DFT results

Q: What does r²SCAN+rVV10 give for orthorhombic CdGeAsP [No. 24]?
A: The density-of-states mass of the electrons is 0.07 mₑ, the density-of-states mass of the holes is 0.32 mₑ, the electrons' least distance to the next band, among the states near their edge is 0.71 eV, the electron mass in the lightest direction is 0.06 mₑ, the electron mass in the heaviest direction is 0.08 mₑ and the distance from the electrons' edge to the other spin's is 0.00 eV.

Q: What does r²SCAN+rVV10 give for TlGaF6 [R-3]?
A: The density-of-states mass of the electrons is 0.56 mₑ, the density-of-states mass of the holes is 10.47 mₑ, the electron mass in the lightest direction is 0.53 mₑ, the electron mass in the heaviest direction is 0.60 mₑ, the distance from the electrons' edge to the other spin's is 0.00 eV and the holes' least distance to the next band, among the states near their edge is 0.04 eV.

Task: estimate the r²SCAN+rVV10 result for CsSmCdSe3 [Cmcm].
Answer: density-of-states mass of the electrons 0.96 mₑ, density-of-states mass of the holes 1.28 mₑ, electrons' least distance to the next band, among the states near their edge 0.14 eV, electron mass in the lightest direction 0.30 mₑ, electron mass in the heaviest direction 1.05 mₑ and distance from the electrons' edge to the other spin's 0.00 eV

Q: What does r²SCAN+U, without spin-orbit coupling, at 300 K give for triclinic BiCo8O4(PO4)3F4 [No. 1]?
A: The density-of-states mass of the electrons is 0.86 mₑ and the density-of-states mass of the holes is 8.66 mₑ.